Computed values

Calculations on LaYCoAlO6 in Pc, no. 7 with r2SCAN meta-GGA yield a magnetization M of 0.0 μ_B/atom.
Calculations on Ba6SrCuSn8O24 in Amm2, no. 38 with r²SCANh (remark: the magnetic order is undecided) yield a magnetization M of 0.0 μ_B/atom.
Calculations on PdZn2 in Fddd, no. 70 with r2SCAN meta-GGA yield a magnetization M of 0.0 μ_B/atom.
With r2SCAN meta-GGA, we obtain for thortveitite (Sc2Si2O7) in C2/m a magnetization M of 0.0 μ_B/atom.
Calculations on Th4Co17Ir3 in P-62m, no. 189 with r2SCAN meta-GGA yield a magnetization M of 1.1 μ_B/atom.
Calculations on ordered W0.6Mo0.4O3 in Pnma, no. 62 with r²SCAN+U+rVV10 yield a magnetization M of 0.0 μ_B/atom.
Calculations on Ti4Co4SnSb3 in P-43m, no. 215 with r2SCAN meta-GGA (remark: the magnetic order is undecided) yield a magnetization M of 0.0 μ_B/atom.
With r2SCAN meta-GGA, we obtain for RbHfAsS in R3m, no. 160 a magnetization M of 0.0 μ_B/atom.
With r²SCAN0, we obtain for NbO(AsO4) in P4/n, no. 85 a magnetization M of 0.0 μ_B/atom.
Calculations on CdCl2·H2O in C2/m, no. 12 with r²SCAN+rVV10 yield a magnetization M of 0.0 μ_B/atom.
Calculations on Lu3TiO6 in Ia-3 with r²SCAN+U (remark: the magnetic order is undecided) yield a magnetization M of 0.1 μ_B/atom.
Calculations on NaTaW3O12 in R-3c, no. 167 with HSE06 hybrid DFT yield a magnetization M of 0.0 μ_B/atom.
Calculations on BAs3O6 in P21 with HSE06 hybrid DFT yield a magnetization M of 0.0 μ_B/atom.
Calculations on InW2N3 in P-6m2, no. 187 with r²SCAN+rVV10 yield a magnetization M of 0.0 μ_B/atom.
With r²SCANh, we obtain for SrLa3Al4O12 in P4/mmm a magnetization M of 0.0 μ_B/atom.
Calculations on RbLa15Ge6Te12 in P-31m, no. 162 with r2SCAN meta-GGA yield a magnetization M of 0.0 μ_B/atom.